{"compound": "GaF3 (bulk)", "space_group": "R-3c", "system": "etch reaction GaF3(s) + 2 CH3CN(g) → GaF3(CH3CN)2(g)", "method": "r²SCAN+rVV10", "overall reaction energy per atom removed [eV]": 1.20}
{"compound": "CaF2(111)", "system": "reaction Ca* + 2 F* + Si(CH3)3(OCH3)(g) → Ca vacancy + CaF(OCH3)(g) + SiF(CH3)3(g) at a top Ca atom (originally bonded to 7 F), 1.52 nm² cell", "method": "r²SCAN+rVV10", "remark": "this method missed its lab check on which materials etch", "overall reaction energy per atom removed [eV]": 6.67}
{"compound": "CuBr (bulk)", "space_group": "F-43m", "system": "etch reaction CuBr(s) + PMe3(g) → CuBr(PMe3)(g)", "method": "RPBE//r²SCAN+rVV10", "remark": "only r2SCAN+rVV10 has a lab check's verdict", "overall reaction energy per atom removed [eV]": -0.73}
{"compound": "anatase TiO2(101) fluorinated to 10.3 F per nm²", "system": "reaction Ti* + 4 F* + 2 SiH4(g) → Ti vacancy + TiH2F2(g) + 2 SiH3F(g) at a top Ti atom (originally bonded to 4 O and 2 F), 1.16 nm² surface cell", "method": "RPBE//r²SCAN+rVV10", "remark": "r2SCAN+rVV10 missed its lab check on which materials etch", "overall reaction energy per atom removed [eV]": 3.27}
{"compound": "LaCl3 (bulk)", "space_group": "P63/m", "system": "etch reaction LaCl3(s) + Hacnac(g) → LaCl2(acnac)(g) + HCl(g) (acnac = 4-iminopent-2-en-2-olate)", "method": "rev-vdW-DF2//r²SCAN+rVV10", "remark": "only r2SCAN+rVV10 has a lab check's verdict", "overall reaction energy per atom removed [eV]": 2.94}
{"compound": "amorphous-phase ZrF4", "system": "reaction Zr* + 4 F* + Si(CH3)3(OCH3)(g) → Zr vacancy + ZrF3(OCH3)(g) + SiF(CH3)3(g) at a top Zr atom (originally bonded to 6 F), 1.39 nm² surface cell", "method": "rev-vdW-DF2//r²SCAN+rVV10", "remark": "r2SCAN+rVV10 missed its lab check on which materials etch; one site of one small amorphous model", "overall reaction energy per atom removed [eV]": 2.23}
{"compound": "ScF3(100) at its fivefold site", "system": "reaction Sc* + 3 F* + 3 NH3(g) → Sc vacancy + Sc(NH2)3(g) + 3 HF(g) at a top Sc atom (originally bonded to 5 F), 1.62 nm² cell", "method": "rev-vdW-DF2//r²SCAN+rVV10", "remark": "r2SCAN+rVV10 missed its lab check on which materials etch; includes a rearrangement of the surface; the vacancy's form may be peculiar to r2SCAN+rVV10", "overall reaction energy per atom removed [eV]": 9.10}
{"compound": "amorphous-phase HfOF2", "system": "reaction Hf* + 4 F* + 4 SiI4(g) → Hf vacancy + HfI4(g) + 4 SiFI3(g) at a top Hf atom (originally bonded to 6 F), 1.39 nm² surface cell", "method": "r²SCAN+rVV10", "remark": "this method missed its lab check on which materials etch; one site of one small amorphous model", "overall reaction energy per atom removed [eV]": 1.97}
{"compound": "chlorinated (-111) facet of m-HfO2 carrying 9.2 Cl per square nanometre", "system": "reaction Hf* + 4 Cl* + 2 PF3(g) → Hf vacancy + HfCl4(PF3)2(g) at a top Hf atom (originally bonded to 4 O and 3 Cl), 1.31 nm² surface cell", "method": "ωB97M-V//r²SCAN+rVV10", "remark": "not checked against measurements; includes the strain of a crowded layer; may include a rearrangement of the surface", "overall reaction energy per atom removed [eV]": 1.37}
{"compound": "ZnF2(101)", "system": "reaction Zn* + 2 F* + Al(CH3)3(g) → Zn vacancy + ZnF(CH3)(g) + AlF(CH3)2(g) at a top Zn atom (originally bonded to 5 F), 1.32 nm² surface cell", "method": "r²SCAN+rVV10", "remark": "this method missed its lab check on which materials etch", "overall reaction energy per atom removed [eV]": 2.17}
{"compound": "HfF4 (bulk)", "space_group": "C2/c", "system": "etch reaction HfF4(s) + 4 CH3COOH(g) → Hf(CH3COO)4(g) + 4 HF(g)", "method": "ωB97M-V//r²SCAN+rVV10", "remark": "only r2SCAN+rVV10 has a lab check's verdict", "overall reaction energy per atom removed [eV]": 2.90}
{"compound": "6-fold site of α-AlF3(01-12)", "system": "reaction Al* + 3 F* + Zn(C2H5)2(g) → Al vacancy + AlF2(C2H5)(g) + ZnF(C2H5)(g) at a top Al atom (originally bonded to 6 F), 1.92 nm² surface cell", "method": "ωB97M-V//r²SCAN+rVV10", "remark": "r2SCAN+rVV10 missed its lab check on which materials etch", "overall reaction energy per atom removed [eV]": 6.06}
{"compound": "bulk InF3", "space_group": "R-3c", "system": "etch reaction InF3(s) + 2 CH3SH(g) → InF(SCH3)2(g) + 2 HF(g)", "method": "HSE06-D3(BJ)//r²SCAN+rVV10", "remark": "only r2SCAN+rVV10 has a lab check's verdict", "overall reaction energy per atom removed [eV]": 2.30}
{"compound": "CuCl(110)", "system": "reaction Cu* + Cl* + Hacnac(g) → Cu vacancy + Cu(acnac)(g) + HCl(g) (acnac = 4-iminopent-2-en-2-olate) at a top Cu atom (originally bonded to 3 Cl), 1.60 nm² surface cell", "method": "rev-vdW-DF2//r²SCAN+rVV10", "remark": "r2SCAN+rVV10 missed its lab check on which materials etch; the whole slab distorted, so it may not be the real surface", "overall reaction energy per atom removed [eV]": 2.58}
{"compound": "fluorinated bixbyite In2O3(111), with 3.4 F per nm²", "system": "reaction In* + 3 F* + 2 CH3COOH(g) → In vacancy + InF(CH3COO)2(g) + 2 HF(g) at a top In atom (originally bonded to 3 O and 3 F), 1.78 nm² cell", "method": "ωB97M-V//r²SCAN+rVV10", "remark": "r2SCAN+rVV10 missed its lab check on which materials etch", "overall reaction energy per atom removed [eV]": 5.52}
{"compound": "MgF2 (bulk)", "space_group": "P42/mnm", "system": "etch reaction MgF2(s) + C2H6(g) → MgF(C2H5)(g) + HF(g)", "method": "ωB97M-V//r²SCAN+rVV10", "remark": "only r2SCAN+rVV10 has a lab check's verdict", "overall reaction energy per atom removed [eV]": 6.31}
{"compound": "F-covered monoclinic ZrO2(-111), 18.0 F atoms/nm²", "system": "reaction Zr* + 4 F* + CH3COOH(g) → Zr vacancy + ZrF3(CH3COO)(g) + HF(g) at a top Zr atom (originally bonded to 6 F; already out on the surface, 6.4 Å from its lattice site), rebuilt surface, 1.33 nm² simulation cell", "method": "rev-vdW-DF2//r²SCAN+rVV10", "remark": "r2SCAN+rVV10 missed its lab check on which materials etch; the surface has many rebuilt forms, and lower ones may exist; the surface is metastable, as it has a lower form", "overall reaction energy per atom removed [eV]": 2.18}
{"compound": "fluorinated bixbyite Y2O3(111), with 3.1 F per nm²", "system": "reaction Y* + 3 F* + 2 Ga(NMe2)3(g) → Y vacancy + YF(NMe2)2(g) + 2 GaF(NMe2)2(g) at a top Y atom (originally bonded to 3 O and 3 F), 1.94 nm² cell", "method": "HSE06-D3(BJ)//r²SCAN+rVV10", "remark": "r2SCAN+rVV10 missed its lab check on which materials etch", "overall reaction energy per atom removed [eV]": 9.90}
{"compound": "Sc2O3 (bulk)", "space_group": "Ia-3", "system": "etch reaction 1/2 Sc2O3(s) + 3 CH3COOH(g) → Sc(CH3COO)3(g) + 1.5 H2O(g)", "method": "rev-vdW-DF2//r²SCAN+rVV10", "remark": "only r2SCAN+rVV10 has a lab check's verdict", "overall reaction energy per atom removed [eV]": 0.51}
{"compound": "CdF2(111)", "system": "reaction Cd* + 2 F* + 2 Zn(C2H5)2(g) → Cd vacancy + Cd(C2H5)2(g) + 2 ZnF(C2H5)(g) at a top Cd atom (originally bonded to 7 F), 1.50 nm² surface cell", "method": "rev-vdW-DF2//r²SCAN+rVV10", "remark": "r2SCAN+rVV10 missed its lab check on which materials etch", "overall reaction energy per atom removed [eV]": 2.81}
{"compound": "SnF4(001)", "system": "reaction Sn* + 4 F* + 2 N2H4(g) → Sn vacancy + SnF4(N2H4)2(g) at a top Sn atom (originally bonded to 6 F), 1.65 nm² surface cell", "method": "r²SCAN+rVV10", "remark": "not checked against measurements", "overall reaction energy per atom removed [eV]": 1.70}
{"compound": "CoCl2(10-14) with one added CoCl2 unit", "system": "reaction Co* + 2 Cl* + 2 H2(g) → CoH2(g) + 2 HCl(g) at the added Co atom (originally bonded to 4 Cl), 1.49 nm² cell", "method": "RPBE//r²SCAN+rVV10", "remark": "r2SCAN+rVV10 missed its lab check on which materials etch; its electronic state is in doubt", "overall reaction energy per atom removed [eV]": 3.40}
{"compound": "La2O3 (bulk)", "space_group": "P-3m1", "system": "etch reaction 1/2 La2O3(s) + 3 Hacnac(g) → La(acnac)3(g) + 1.5 H2O(g) (acnac = 4-iminopent-2-en-2-olate)", "method": "rev-vdW-DF2//r²SCAN+rVV10", "remark": "only r2SCAN+rVV10 has a lab check's verdict", "overall reaction energy per atom removed [eV]": 0.85}
{"compound": "BaF2 (bulk)", "space_group": "Fm-3m", "system": "etch reaction BaF2(s) + 2 H2(g) → BaH2(g) + 2 HF(g)", "method": "HSE06-D3(BJ)//r²SCAN+rVV10", "remark": "only r2SCAN+rVV10 has a lab check's verdict", "overall reaction energy per atom removed [eV]": 8.55}